DFT results

formula, space group, system, functional, remark, Voronoi atomic spin population ρ [electrons], l = 0 projected spin population in the atom's PAW sphere [electrons], p contribution to the site's PAW-sphere spin magnetisation [electrons], integrated d spin density inside the atomic PAW sphere [electrons]
4H-SiC, P63mc, "B on Si's site next to F on C's site, 4H polytype, charge +1, spin 1/2, on the hexagonal site of Si and the quasi-cubic site of C, about C1 symmetry, nucleus: Si with 4 C at 1.88 to 1.89 Å, 2.89 Å from the atom with the most spin", HSE, this charge is never the stable one, 0.024, 0.003, 0.003, 0.006
ferroelectric orthorhombic HfO2, -, "Si(Hf)–Mg(Hf) pair, charge -1, spin 1/2, about C1 symmetry, nucleus: Si with 6 O at 1.75 to 1.89 Å, part of the defect, 1.75 Å from the atom with the most spin", HSE, this charge is never the stable one; the electron may be partly the host's own, -0.013, -0.004, -0.008, -0.002